Computed values

1. α-aluminium oxide, F–Ge complex (F_{O}–Ge_{Al}): DFT-r2SCAN (remark: some electrons of F_O–Ge_Al(-4) may be the host's own; some electrons of Ge_Al(-3) may be the host's own) binding energy (positive if they attract) (F_O(-1) + Ge_Al(-3) → F_O–Ge_Al(-4)) 2.63 eV
2. bixbyite In2O3 [Ia-3], F on O's site next to Ga on In's site: DFT-HSE06 binding energy (positive if they attract) (F_O(+1) + Ga_In(0) → F_O–Ga_In(+1)) 0.17 eV
3. monoclinic HfO2 [P21/c], Mg on Hf's site next to S on O's site: DFT-r2SCAN (remark: Mg_Hf–S_O(+6) may not be converged; the host may rearrange around S_O(+6); S_O(+6) may not be converged) binding energy (positive if they attract) (Mg_Hf(0) + S_O(+6) → Mg_Hf–S_O(+6)) 3.51 eV
4. diamond-cubic germanium, As–As complex (As_{Ge}–As_{Ge}): DFT-HSE06 binding energy (positive if they attract) (As_Ge(+1) + As_Ge(+1) → As_Ge–As_Ge(+2)) -0.55 eV, binding energy (positive if they attract) (As_Ge(+1) + As_Ge(+1) + e⁻ → As_Ge–As_Ge(+1)) -0.11 eV, binding energy (positive if they attract) (As_Ge(+1) + As_Ge(+1) + 2 e⁻ → As_Ge–As_Ge(0)) 0.19 eV